Computed values

formula	space group	system	theory	remark	result
Al5As2BNP3	Pm	(100) plane strained biaxially by +2%, remaining dimensions unchanged	HSE06	-	calculated band gap 0.73 eV
Al4AsNP2	P3m1	-	MACE-MPA-0 (machine-learned potential)	without LO-TO splitting	highest zone-center phonon 671 cm⁻¹
HfZrRuCo	F-43m	-	r²SCAN	-	magnetic moment 0.27 μB per atom
Mo2Ru	P-3m1	-	r²SCAN	-	density of states within about 0.2 eV of the Fermi level 1.135 states/eV per atom; shear modulus (Hill average) 77.37 GPa; Young's modulus (Hill average) 212.5 GPa; elastic constant C11 404.6 GPa; elastic constant C12 263.4 GPa; elastic constant C13 186.5 GPa
As2CdLaLi	P3m1	-	LDA	-	hole mass (harmonic mean over directions) 0.224 m_e
Ge2MoTi3	P-3m1	-	PET-OMat-S (machine-learned potential)	-	elastic constant C44 37.03 GPa; Poisson's ratio (Hill average) 0.344; longitudinal speed of sound in a polycrystal 5.726 km/s; transverse speed of sound in a polycrystal 2.790 km/s; elastic Debye temperature 374.1 K
CrPt3	Pmmn	-	PBEsol+DMFT	not the ground state	largest lasting moment of a d shell in the paramagnet 2.685 μB; largest instantaneous moment of a d shell 3.202 μB
BaCu3O4	Cmmm	-	AM05	-	density of states within about 0.2 eV of the Fermi level 0.373 states/eV per atom; largest spin moment on one atom 0.000 μB